At the optB88-vdW level, Zr2NbSn2Se10 [P3m1] shows a density of states within about 0.4 eV of the Fermi level of 0.228 states/eV per atom. At the BLYP level, HfCuSi2 [P4/nmm] shows a volume of 16.2 Å³/atom. At the OFR2 level, Cu2HgSnS2Te2 [C2] shows a calculated band gap of 0.00 eV. According to r2SCAN, RbZn2I5 [C2] has a hole mass (harmonic mean over directions) of 1.064 m_e. According to r2SCAN, MgHg3STe3 [Amm2] has a bulk modulus of 42 GPa. At the PBEsol level, In4GeO3 [I4/mmm] shows a volume of 16.4 Å³/atom. At the r2SCAN level, MgCuGaTe3 [Cm] shows a formation energy of -0.55 eV/atom. According to r2SCAN+D3(BJ)-ATM, C16H12O2 [P2_1] has a formation energy of -0.14 eV/atom. At the r2SCAN level, ScNi2Zn [P4/mmm] shows a bulk modulus of 135 GPa. According to PET-MAD-S 1.6 (machine-learned potential), NaFeAlH6 [P312] (biaxially strained by +0.75% in the (0001) plane) has an energy relative to the unstrained cell of 0.577 meV/atom and a mean in-plane stress, positive in tension of 1.362 GPa. According to GLLB-SC, H2Ca2O3 [P-3m1] (uniaxial strain ∥ [11-20]: +0.8%) (remark: doubtful) has a hole mass (harmonic mean over directions) of 1.966 m_e. According to r2SCAN, Cu2GeS3 [Imm2] (biaxially strained by +3% in the (100) plane) has a longest distance from Ge to its first shell of neighbours of 2.365 Å and a strain normal to the (100) plane of -2.479 %. According to LDA, BaSrZrTaO6 [P4/nmm] (remark: doubtful: it includes the strain energy of another functional's geometry) has an energy relative to the F-43m order of -3.437 meV/atom. At the HSE06 level, Ag6Ge2O7 [P2_1] (uniaxial strain ∥ [001]: -2%) shows a calculated band gap of 1.27 eV. According to HSE06, LuBiSi2O7 [C2] has a calculated smallest direct gap of 5.008 eV. According to MS-PBEl, SnGe5S2Se4 [C2/m] (remark: doubtful: it includes the strain energy of another functional's geometry) has a formation energy of -0.14 eV/atom. According to HSE06, MnGa2Al6 [P-62m] (-2% uniaxial strain along [0001]) has a volume of 15.4 Å³/atom. At the r2SCAN level, Nb2Fe3 [I4/mmm] shows a density of 8.342 g/cm³, a mean distance to the nearest neighbour of 2.607 Å, a lattice constant a of 3.057 Å, a lattice constant c of 15.05 Å and a mean distance from the Fe site to its 14 nearest neighbours of 2.802 Å. At the r2SCAN+D3(BJ) level, Ga2TeSe [P3m1] shows a hole mass (harmonic mean over directions) of 0.271 m_e. According to LDA, B2 VRu [Pm-3m] (-1.2% uniaxial strain along [111]) has a density of states within about 0.2 eV of the Fermi level of 1.582 states/eV per atom, a mean Fermi velocity of 3.146 10⁵ m/s, an energy relative to the unstrained cell of 1.812 meV/atom and a uniaxial stress, positive in tension of -3.776 GPa. According to PBEsol, Y6O3N2 [C2/m] has a volume of 15.3 Å³/atom. At the LDA level, NaLiScSbS4 [P2/m] (remark: doubtful: it includes the strain energy of another functional's geometry) shows a formation energy of -1.33 eV/atom. At the Stillinger-Weber (force field) level, Cd2Zn2SeTe3 [P3m1] shows a volume of 29.4 Å³/atom. At the G0W0+BSE level, Kr [Im-3m] shows a binding energy of the lowest direct exciton of 2.085 eV, an energy of the lowest bright exciton of 9.233 eV and a refractive index at 589 nm with excitons of 1.378. Experiment gives Kr (solid, Fm-3m) an exciton binding energy of 1.5 eV (single crystal, n=1 Frenkel exciton) and a refractive index of 1.346 (at 546.1 nm, solid at the triple point). At the HSE06 level, BePb3S4 [I-42m] shows a calculated smallest direct gap of 0.849 eV and a hole mass (harmonic mean over directions) of 0.461 m_e. According to WC, CsMnFeCl6 [P-31c] (remark: not the ground state; doubtful: it includes the strain energy of another functional's geometry) has a formation energy of -1.29 eV/atom. According to HSEsol, Pt4CoNi5 [P4/mmm] has a density of states within about 0.2 eV of the Fermi level of 0.390 states/eV per atom, a spin polarisation near the Fermi level of -43.95 % and a largest spin moment on one atom of 2.156 μB. At the r2SCAN+D3(BJ)+SOC level, HfIrSi5 [P4/mmm] shows a volume of 15.2 Å³/atom. At the mTASK level, Cs2FeBrF6 [I4/mmm] (spins alternating (110) planes) shows a largest spin moment on one atom of 4.382 μB. According to HSE06+D3, spinel MgIn2Se4 has a density of 5.306 g/cm³, a mean distance to the nearest neighbour of 2.622 Å, a lattice constant a of 11.26 Å and a shortest distance from In to another atom of 2.736 Å. At the WC level, CoNiP [P4/nmm] (biaxially strained by +3% in the (100) plane) shows a mean in-plane stress, positive in tension of 8.274 GPa. According to r2SCAN, MgHfNi4 [F-43m] (-3.6% (001) biaxial strain, out-of-plane dimension fixed) has a density of states within about 0.2 eV of the Fermi level of 0.592 states/eV per atom, an energy relative to the unstrained cell of 45.13 meV/atom and a mean in-plane stress, positive in tension of -16.73 GPa.